Computed values

PBEsol on HSE06 bands + spin-orbit coupling predicts that tetragonal Al2PSb (P-4m2) (+2% equibiaxial strain in (110)) (remark: doubtful) has a hole mobility at 300 K (in the strained plane, on average) of 618.6 cm²/(V s).